Computed values

Within r2SCAN+rVV10, a neutral C atom on Sb's site in clean (110) surface of InSb (1.80 nm² supercell) is found to have a Bader charge of the C atom (in the top atomic layer) of -1.12 e, a Bader charge of the C atom (in the second atomic layer) of -1.33 e, a Bader charge of the C atom (in the third atomic layer) of -1.31 e, a Bader charge of the C atom (in the fourth atomic layer) of -1.32 e and a Bader charge of the C atom (in the sixth atomic layer) of -1.31 e.